DFT results

Calculations on the (10-1) facet of ordered GeTe0.5S0.5 (P21/m) (outermost layer Te, subsurface Ge, from the bulk band edges) with HSE06 yield an EA of 3.84 eV. With r²SCAN+rVV10, we obtain for the (001) facet of MoO2(NO3)2 (P21/c) (outermost layer O, subsurface N, from the bulk band edges) an EA of 5.43 eV. Calculations on the (011) facet of Y3SbTe2 (Immm) (outermost layer Te, subsurface Y and Te) with r²SCAN+rVV10 yield a vacuum work function of 4.09 eV. Calculations on a pair made of a silicon atom occupying an antimony lattice site and a silicon atom occupying an antimony lattice site in zinc blende GaSb (F-43m) with HSE06 yield an E_bind for Si_Sb^-1 + Si_Sb^-1 → (Si_Sb–Si_Sb)^-2 (positive = bound) of -0.25 eV. With r2SCAN, we obtain for a neutral niobium vacancy defect in 1:2 ordered perovskite Ba3MgNb2O9 (niobium chemical potential at its upper limit) an unrelaxed defect formation energy of 19.07 eV and a ΔM_tot of 1 μB. With HSE06, we obtain for the (311) facet of Ba2AlSbO6 (Fm-3m) (outermost layer half a plane of Sb, subsurface BaO3, from the bulk band edges) an ionization energy of 6.12 eV. Calculations on a fluorine atom occupying a tellurium lattice site in AgMg2GaTe4 (I-42m) (at the allowed chemical potentials that minimize its formation energy) with r²SCAN+rVV10 with HSE06 band edges (remark: further charges may be stable) yield a formation energy with the Fermi level at midgap of 2.07 eV. Calculations on the (110) facet of SrInF5 (C2/c) (outermost layer F, subsurface F and F and, on the other side, outermost layer F, subsurface F and Sr) with r2SCAN yield an avg. surface energy γs of 0.72 J m⁻², an occupied surface-state energy referenced to the valence band top of 1.16 eV and a half the trace of the mean surface stress tensor (tensile positive) of 0.2 N/m.